First-principles data

Formula, Symmetry, Case, Functional, Result
tetragonal HfTiNbAu, P4mm, -, DFT (r2SCAN), average DOS within approximately ±0.2 eV of the Fermi level 0.962 states/eV per atom; average Fermi velocity 3.819 10⁵ m/s; orientationally averaged unscreened plasma frequency 5.134 eV; basal-plane Drude plasma energy ħω_p 5.524 eV; free-carrier plasma energy in the c direction 4.250 eV; ρ × λ (directional average) 8.541 10⁻¹⁶ Ω m²
tetragonal ZnCdSe₂, P4̄m2, -, hybrid DFT (HSE06), formation enthalpy -0.81 eV atom⁻¹
tetragonal BeHgZn₂S₄, I4̄2m, -, DFT (r2SCAN), computed band gap 2.15 eV
hexagonal YbHgSn, P6₃mc, -, r2SCAN+SOC, computed band gap 0.00 eV
tetragonal Ca₂YCu₃, P4/mmm, lattice fixed to that of Ca₂YZn₃, revTPSS, average DOS within approximately ±0.2 eV of the Fermi level 0.765 states/eV per atom
PdPt3Ag, C2/c, -, EAM (force field), Voigt–Reuss–Hill shear modulus 62.41 GPa; E_Hill 172.7 GPa; νH 0.383; polycrystalline longitudinal sound velocity 4.313 km/s; transverse acoustic velocity vT in polycrystalline form 1.876 km/s; θD from elastic constants 255.9 K
tetragonal CsKNa₂Te₂, P4mm, -, DFT (PBEsol), bulk modulus B 17 GPa
rhombohedral LaCuS₂, R3̄m, -, PET-MAD-S 1.6 (machine-learned potential), formation enthalpy -1.55 eV atom⁻¹
cubic LiLuNiSn, F4̄3m, -1% isotropic strain within the (001) plane, hybrid DFT (HSE06), computed band gap 0.52 eV
tetragonal SrMgZn, P4/nmm, -, DFT (PBEsol), elastic stiffness constant C33 41.15 GPa; elastic stiffness constant C44 20.75 GPa; orientationally averaged unscreened plasma frequency 4.686 eV; basal-plane Drude plasma energy ħω_p 5.437 eV; free-carrier plasma energy in the c direction 2.599 eV; ρ × λ (directional average) 14.03 10⁻¹⁶ Ω m²
cubic CdMnCr₄Se₈, F4̄3m, -, DFT (r2SCAN), volumetric mass density 5.405 g/cc; avg. NN distance rNN 2.540 angstrom; a-axis lattice constant 10.74 angstrom; Cd-site bond length averaged over the 4 nearest neighbours 2.594 angstrom
cubic Ba₂SnSbO₆, Fm3̄m, -, TPSS, average DOS within approximately ±0.2 eV of the Fermi level 0.084 states/eV per atom
Ag2CdSiSe3Te, Cm, +1.5% biaxial strain in the (100) plane, DFT (r2SCAN), lowest zone-center optical phonon frequency (negative if imaginary) 27.64 cm⁻¹
monoclinic Rb₂LiAgThO₄, Cm, -, SG4, volume 17.4 Å^3/atom
rhombohedral ScInN₂, R3m, -, rSCAN, harmonic average of the effective mass of holes over crystal directions 0.914 m0
Zr2Si2TeSe, P4mm, +1% biaxial strain in the (110) plane, DFT (r2SCAN), average DOS within approximately ±0.2 eV of the Fermi level 0.145 states/eV per atom; strain energy 1.853 meV atom⁻¹; mean in-plane normal stress in the tension-positive convention 1.363 GPa